Calculations on a neutral Ca vacancy (16-fold site) in Ca3Pt6B2Si in C2/m (36-atom cell, from the pure elements) with N12 (remark: doubtful: it includes the strain energy of another functional's geometry) yield an energy of formation of 2.3 eV. With r2SCAN meta-GGA, we obtain for a neutral iron vacancy defect in L12 NiFe₃ (32-atom host supercell, Ni-rich regime) an energy of formation of 1.5 eV. Calculations on a neutral Ga vacancy (next to 1 As, 1 Ga and 2 P) in Ga2PAs in P21/m (32-atom cell, from the pure elements) with PBEsol+D3 (remark: doubtful: it includes the strain energy of another functional's geometry) yield an energy of formation of 2.7 eV. Calculations on a neutral gold vacancy defect (site 2 of 4) in Au₇Ag₃ intermetallic in P1̄ (30-atom host supercell, Ag-rich regime) with PET-OMat-S (machine-learned potential) yield an energy of formation of 0.6 eV.